Task: estimate the PBE result for MgO/NiO/MgO/Pd(100) under 1% compressive strain.
Answer: work function W 3.45 eV, ordering energy E_ord 126 meV and separation work 1.11 J/m²

Q: What does PBE+U give for MgO/NiO/MgO/Au(100) under 1% compressive strain?
A: The work function W is 3.64 eV, the ordering energy E_ord is 78.7 meV and the separation work is 0.344 J/m².

Q: What does r2SCAN give for MgO/MnO/MgO/Ag(100) at −0.3% strain?
A: The work function W is 2.70 eV, the ordering energy E_ord is 44.2 meV, the stress in the film is -2.77 N/m and the separation work is 0.766 J/m².

Task: estimate the PBE+U result for Ag(100)|NiO|NiO|NiO at +0.3% strain.
Answer: work function W 3.63 eV, ordering energy E_ord 72.3 meV, stress in the film -1.62 N/m and separation work 0.475 J/m²